Calculated properties

| Crystal | Case | Method | Remark | Result |
|---|---|---|---|---|
| amorphous phase of In-Ga-Zn-O with 4:2:3 cation stoichiometry | In atom (bonded to 5 O; 3.84 Å from the defect) at interstitial H (charge -1; as H on metal; nearest metals Zn at 1.6 Å, Zn at 2.0 Å, Ga at 2.5 Å, In at 3.2 Å and In at 3.2 Å) | LAK on r2SCAN geometries | such values missed their lab check, which had only other elements; a learned potential made the glass; usually not the lowest form at this charge; the sign means little, as η is near 1 | ¹¹⁵In NMR quadrupolar coupling parameter C_Q 88 MHz |
| amorphous phase of In-Ga-Zn-O with 2:1:2 cation stoichiometry | In atom (bonded to 5 O; 2.77 Å from the defect) at interstitial H (charge +1; as a hydroxyl; nearest metals Zn at 2.5 Å, Zn at 2.6 Å, In at 2.8 Å, Zn at 2.9 Å and Zn at 3.0 Å) | HSE06 on r2SCAN geometries | such values missed their lab check, which had only other elements; a learned potential made the glass | ¹¹⁵In NMR quadrupolar coupling parameter C_Q -234 MHz |
| a-InGaZnO4 model prepared by cooling at 3 K/ps | In atom (bonded to 6 O; 3.59 Å from the defect) at an O vacancy (charge +2; the missing O was bonded to 1 In, 1 Ga and 1 Zn; nearest metals Zn at 2.2 Å, Ga at 2.5 Å, In at 2.7 Å, Ga at 3.2 Å and In at 3.4 Å) | r²SCAN | such values missed their lab check, which had only other elements; a learned potential made the glass | ¹¹⁵In NMR quadrupolar coupling parameter C_Q 164 MHz; quadrupolar asymmetry parameter ηQ 0.76 |
| amorphous phase of In-Ga-Zn-O with 5:1:6 cation stoichiometry | In atom (bonded to 4 O; to 5 O without the defect; 2.40 Å from the defect) at an O vacancy (charge 0; the missing O was bonded to 1 In, 1 Ga and 1 Zn; nearest metals Ga at 1.5 Å, Zn at 1.7 Å, In at 2.4 Å, Zn at 3.2 Å and In at 3.7 Å) | HSE06 on r2SCAN geometries | such values missed their lab check, which had only other elements; a learned potential made the glass | ¹¹⁵In NMR quadrupolar coupling parameter C_Q -299 MHz |
| amorphous In2O3 | In atom (bonded to 6 O; 3.72 Å from the defect) at an O vacancy holding one H (charge +1; as H on metal; the missing O was bonded to 4 In; nearest metals In at 1.9 Å, In at 2.2 Å, In at 2.3 Å, In at 2.5 Å and In at 3.7 Å) | LAK on r2SCAN geometries | such values missed their lab check, which had only other elements; a learned potential made the glass | ¹¹⁵In NMR quadrupolar coupling parameter C_Q -130 MHz |
| amorphous phase of In-Ga-Zn-O with 2:1:1 cation stoichiometry | In atom (bonded to 5 O and 1 H; to 5 O without the defect; 1.82 Å from the defect) at an O vacancy holding one H (charge +1; as H on metal; the missing O was bonded to 1 In, 1 Ga and 2 Zn; nearest metals In at 1.9 Å, Zn at 2.0 Å, Zn at 2.1 Å, Ga at 2.2 Å and Ga at 3.6 Å) | LAK on r2SCAN geometries | such values missed their lab check, which had only other elements; a learned potential made the glass | ¹¹⁵In NMR quadrupolar coupling parameter C_Q -299 MHz |
| amorphous ternary oxide containing indium and gallium in a mole ratio of 1 to 1 | In atom (bonded to 6 O at 2.12 to 2.37 Å), no defects, quench #4 | HSE06 on r2SCAN geometries | such values missed their lab check, which had only other elements; a learned potential made the glass | ¹¹⁵In NMR quadrupolar coupling parameter C_Q -184 MHz |
| amorphous phase of In-Ga-Zn-O with 3:1:2 cation stoichiometry | In atom (bonded to 6 O at 2.10 to 2.34 Å), no defects, quench #3 | LAK on r2SCAN geometries | such values missed their lab check, which had only other elements; a learned potential made the glass; the sign means little, as η is near 1 | ¹¹⁵In NMR quadrupolar coupling parameter C_Q -239 MHz |
| amorphous ternary oxide containing indium and zinc in a mole ratio of 2 to 1 | In atom (bonded to 6 O; 3.30 Å from the defect) at interstitial H (charge -1; as a hydroxyl; nearest metals Zn at 2.3 Å, Zn at 2.5 Å, In at 2.7 Å, In at 2.9 Å and In at 2.9 Å) | HSE06 on r2SCAN geometries | such values missed their lab check, which had only other elements; a learned potential made the glass; it may ionize in a larger cell; metals trap two of the electrons, and in HSE06 such forms are almost never as stable as charge +1; includes a lasting rearrangement of the glass | ¹¹⁵In NMR quadrupolar coupling parameter C_Q 269 MHz |
| amorphous ternary oxide containing indium and gallium in a mole ratio of 2 to 1 | In atom (bonded to 5 O at 2.06 to 2.20 Å), no defects, quench #2 | LAK on r2SCAN geometries | such values missed their lab check, which had only other elements; a learned potential made the glass | ¹¹⁵In NMR quadrupolar coupling parameter C_Q 175 MHz |
| amorphous ternary oxide containing indium and zinc in a mole ratio of 5 to 1 | In atom (bonded to 6 O at 2.07 to 2.42 Å), no defects, quench #1 | HSE06 on r2SCAN geometries | such values missed their lab check, which had only other elements; a learned potential made the glass | ¹¹⁵In NMR quadrupolar coupling parameter C_Q 201 MHz |
| amorphous phase of In-Ga-Zn-O with 10:1:1 cation stoichiometry | In atom (bonded to 6 O at 2.11 to 2.23 Å), no defects, quench #3 | r²SCAN | such values missed their lab check, which had only other elements; a learned potential made the glass | ¹¹⁵In NMR quadrupolar coupling parameter C_Q 147 MHz; quadrupolar asymmetry parameter ηQ 0.55 |
| amorphous phase of In-Ga-Zn-O with 2:2:1 cation stoichiometry | In atom (bonded to 5 O at 2.04 to 2.47 Å), no defects, quench #4 | HSE06 on r2SCAN geometries | such values missed their lab check, which had only other elements; a learned potential made the glass | ¹¹⁵In NMR quadrupolar coupling parameter C_Q -181 MHz |
| amorphous ternary oxide containing indium and gallium in a mole ratio of 3 to 1 | In atom (bonded to 5 O; 2.49 Å from the defect) at interstitial H (charge -1; as a hydroxyl; nearest metals In at 2.5 Å, In at 2.5 Å, In at 2.8 Å, In at 3.0 Å and In at 3.1 Å) | LAK on r2SCAN geometries | such values missed their lab check, which had only other elements; a learned potential made the glass; it may ionize in a larger cell; metals trap two of the electrons, and in HSE06 such forms are almost never as stable as charge +1; includes a lasting rearrangement of the glass; the sign means little, as η is near 1 | ¹¹⁵In NMR quadrupolar coupling parameter C_Q -172 MHz |
| amorphous phase of In-Ga-Zn-O with 2:3:1 cation stoichiometry | In atom (bonded to 5 O at 2.09 to 2.23 Å), no defects, quench #1 | r2SCAN with semicore states | such values missed their lab check, which had only other elements; a learned potential made the glass | ¹¹⁵In NMR quadrupolar coupling parameter C_Q -204 MHz |
| amorphous In-Zn oxide (In:Zn = 1:1) | In atom (neighbours O at 2.11, 2.12, 2.15, 2.19, 2.24 and 2.36 Å; nearest metal In at 3.12 Å; 2.94 Å from the defect) at interstitial H (charge +1; as a hydroxyl; nearest metals Zn at 2.5 Å, Zn at 2.5 Å, In at 2.8 Å, In at 2.9 Å and In at 3.1 Å) | LAK on r2SCAN geometries | such values missed their lab check, which had only other elements; a learned potential made the glass | ¹¹⁵In NMR quadrupolar coupling parameter C_Q 66 MHz; quadrupolar asymmetry parameter ηQ 0.46 |